Simulation summary

compound, space group, system, theory, remark, result
Hf₆Ga₂C, "P4/mmm, no. 123", -, MACE-MPA-0 (machine-learned potential), -, formation energy -0.41 eV per atom
B6NP5, Pmm2, -1.5% biaxial strain in the (001) plane, DFT-HSE06, -, lattice constant a 3.057 Å; lattice constant b 9.181 Å; lattice constant c 4.397 Å; density 3.145 g/cm³; mean distance to the nearest neighbour 1.814 Å; shortest distance from B to its first shell of neighbours 1.593 Å
Ca3Fe2O5F2, I4/mmm, -, DFT-PBEsol, doubtful: two programs disagree under PBEsol, density of states within about 0.4 eV of the Fermi level 0.406 states/eV per atom
Fe₂CoPt₃, "Cmmm, no. 65", -, DFT-r2SCAN, -, volume 13.7 Å³ per atom
InGa₂BP₄, "P1, no. 1", -, PET-OMAD-S (machine-learned potential), -, formation energy -0.14 eV per atom
Nb₂WTiO₈, "Cmmm, no. 65", -, DFT-r2SCAN, -, lattice constant a 6.781 Å; lattice constant b 6.882 Å; lattice constant c 5.823 Å; density 6.668 g/cm³; mean distance to the nearest neighbour 1.952 Å
V₃Re₄Si, "Pmmm, no. 47", -, DFT (LDA), doubtful: it includes the strain energy of another functional's geometry, formation energy -0.34 eV per atom
Ba3Sr2CaPd3Ag3, C2, +2% biaxial strain in the (100) plane, DFT-PBEsol, -, "density of states within about 0.4 eV of the Fermi level 0.513 states/eV per atom; energy relative to the unstrained cell 4.583 meV/atom; mean in-plane stress, positive in tension 1.199 GPa"
YTi₂S₄I, "P4/mmm, no. 123", "biaxial ε_∥ = -1%, (001) plane", LAK, -, density of states within about 0.2 eV of the Fermi level 0.563 states/eV per atom
Fe₂Pd₃Ni₃, "Pm, no. 6", -, DFT-PBEsol, -, lattice constant a 4.426 Å; lattice constant b 2.636 Å; lattice constant c 8.642 Å; density 10.22 g/cm³; mean distance to the nearest neighbour 2.511 Å; β of the conventional cell 102.0 °
Mg2GdAg, I4/mmm, -, PBEsol+U, -, density of states within about 0.4 eV of the Fermi level 0.486 states/eV per atom; largest spin moment on one atom 7.058 μB
Na₄BaAs₂, "R-3m, no. 166", "+3% biaxial strain in (10-10), no Poisson relaxation", HLE16, -, electron effective mass 0.18 electron masses
α-KrF₂, "I4/mmm, no. 139", -, PET-MAD-S 1.6 (machine-learned potential), doubtful: it includes the strain energy of another functional's geometry, energy relative to the P42/mnm structure 6.70 meV/atom
Ca₂LaInCu₂Se₆, "Pm, no. 6", -, DFT-r2SCAN, -, volume 24.7 Å³ per atom
Hf₃ZrPd₄Ge₄, "Cm, no. 8", uniaxial strain ε = +1% along [100], DFT-r2SCAN, -, calculated band gap 0.00 eV
Ag₁₃In₃, "Amm2, no. 38", -, MACE-MPA-0 (machine-learned potential), -, formation energy -0.03 eV per atom
Ta₂NbSbO₁₀, "Pm, no. 6", "biaxial ε_∥ = +3%, (010) plane", rev-vdW-DF2, doubtful, electron effective mass 1.27 electron masses
AuRh₇, "Fm-3m, no. 225", -, RPA@r2SCAN, -, formation energy 0.12 eV per atom
TiMn2Te6, P-3m1, -, DFT-HSE06, -, magnetic moment 0.71 μB per atom
Mn₂Co₄AlSn, "R-3m, no. 166", -, DFT-r2SCAN, -, formation energy -0.26 eV per atom
SiMnSe₄, "C2/m, no. 12", using the TiMnSe₄ cell parameters, rVV10, -, magnetic moment 0.48 μB per atom
Sc₃Ga, "Pm-3m, no. 221", -, DFT-r2SCAN, -, density of states within about 0.2 eV of the Fermi level 1.663 states/eV per atom; mean Fermi velocity 2.012 10⁵ m/s; energy relative to the P63/mmc structure 24.70 meV/atom
LaFI₂, "R3m, no. 160", -, vdW-DF-cx, -, volume 30.9 Å³ per atom
CSe₂, "R-3c, no. 167", 1 GPa, HSE06+D3, -, calculated band gap 2.84 eV